Calculated properties

| compound | symmetry | case | theory | result | experiment |
|---|---|---|---|---|---|
| Pt4GeSi | P-6m2 | at 2.5 GPa | GGA-PBEsol | lattice constant a 4.141 Å; length of lattice vector c 5.970 Å; D$_{calc}$ 16.50 g/cc; mean nearest-neighbour (NN) spacing 2.528 Å; average Pt-site bond length (first coordination sphere) 2.794 Å | - |
| portlandite CaH$_{2}$O$_{2}$ | - | +1.5% biaxial strain parallel to (0001) | PBE+D3(BJ) | lattice constant a 3.642 Å; length of lattice vector c 4.717 Å; D$_{calc}$ 2.271 g/cc; mean nearest-neighbour (NN) spacing 1.256 Å; shortest bond length from H to its first coordination sphere 0.974 Å; maximum distance from H to its first-shell neighbors 0.974 Å | unstrained CaH2O2 (P-3m1): density 2.3 g/cm³ (298 K); unstrained CaH2O2 (portlandite, cadmium iodide type, P-3m1): a = 3.593 Å |